Simulation summary

r2SCAN meta-GGA gives Sc3O2F5 [Pnma] (at 600 K) a phonon frequency below which 50% of the heat is carried of 95 cm-1 and a phonon frequency below which 90% of the heat is carried of 298 cm-1. r2SCAN meta-GGA predicts that Cs2TiGe3O9 [P63/m, No. 176] (at 300 K) has a phonon frequency below which 50% of the heat is carried of 45 cm-1 and a phonon frequency below which 90% of the heat is carried of 254 cm-1. r2SCAN meta-GGA predicts that Ca2(Se2O5)(SeO3) [P-1] (at 600 K) has a phonon frequency below which 50% of the heat is carried of 39 cm-1 and a phonon frequency below which 90% of the heat is carried of 230 cm-1. r2SCAN+rVV10 predicts that AsP [R-3m, No. 166] (at 300 K) has a phonon frequency below which 50% of the heat is carried of 91 cm-1 and a phonon frequency below which 90% of the heat is carried of 140 cm-1. r2SCAN meta-GGA predicts that Sr2Ca2P2O [I4/mmm, No. 139] (at 600 K) has a phonon frequency below which 50% of the heat is carried of 55 cm-1 and a phonon frequency below which 90% of the heat is carried of 272 cm-1. r2SCAN meta-GGA gives CaPtTeO6 [P312, No. 149] (at 600 K) a phonon frequency below which 50% of the heat is carried of 86 cm-1 and a phonon frequency below which 90% of the heat is carried of 167 cm-1. r2SCAN meta-GGA gives Cu3PS4 [Pmn21] (at 300 K) a phonon frequency below which 50% of the heat is carried of 40 cm-1 and a phonon frequency below which 90% of the heat is carried of 63 cm-1. r2SCAN meta-GGA predicts that ordered YAgSe0.5S1.5 [Cm, No. 8] (at 300 K) has a phonon frequency below which 50% of the heat is carried of 34 cm-1 and a phonon frequency below which 90% of the heat is carried of 122 cm-1. r2SCAN meta-GGA predicts that NaTmS2 [R-3m, No. 166] (at 300 K) has a phonon frequency below which 50% of the heat is carried of 68 cm-1 and a phonon frequency below which 90% of the heat is carried of 137 cm-1. r2SCAN meta-GGA predicts that delafossite LaCuO2 [R-3m, No. 166] (at 300 K) has a phonon frequency below which 50% of the heat is carried of 37 cm-1 and a phonon frequency below which 90% of the heat is carried of 95 cm-1. r2SCAN meta-GGA predicts that ZnBeSe2 [Pmn21, No. 31] (at 600 K) has a phonon frequency below which 50% of the heat is carried of 52 cm-1 and a phonon frequency below which 90% of the heat is carried of 138 cm-1. r2SCAN+rVV10 gives InTe [R-3m, No. 166] (at 300 K) a phonon frequency below which 50% of the heat is carried of 31 cm-1 and a phonon frequency below which 90% of the heat is carried of 58 cm-1. r2SCAN+rVV10 predicts that GeSi2As3 [C2/m] (at 300 K) has a phonon frequency below which 50% of the heat is carried of 58 cm-1 and a phonon frequency below which 90% of the heat is carried of 118 cm-1. r2SCAN meta-GGA gives FeCo3 [Fm-3m] (at 600 K) a phonon frequency below which 50% of the heat is carried of 169 cm-1 and a phonon frequency below which 90% of the heat is carried of 232 cm-1. r2SCAN meta-GGA gives Ti2Pt2GaSb [I-42d, No. 122] (at 600 K) a phonon frequency below which 50% of the heat is carried of 48 cm-1 and a phonon frequency below which 90% of the heat is carried of 104 cm-1. r2SCAN meta-GGA gives Sm2OSeF2 [P63/m] (at 300 K) a phonon frequency below which 50% of the heat is carried of 51 cm-1 and a phonon frequency below which 90% of the heat is carried of 133 cm-1.